Simulation summary

Compound	Space group	Case	Theory	Density of states at the Fermi level [states/(eV atom)]
Al	Fm3̄m	randomly distributed substitutional In on Al sites, 5.8 per 100 lattice sites	r2SCAN on PBEsol geometries	0.39